Computed values

[r²SCAN+rVV10] hydroxylated α-cristobalite SiO2(101) (single silanols, 4.9 OH/nm²), C atom (in C2H4O; bonded to 3 H and C) of reacted MeCHO (turned into C2H5O2 (with OH from the slab, on Si)), adsorbate coverage of 0.61 per nm² (remark: other products may be lower): C–H bond length = 1.09 angstrom, internuclear distance of the carbon-carbon bond = 1.51 angstrom, height above the topmost non-hydrogen atom of the adsorbate-free surface = 1.7 angstrom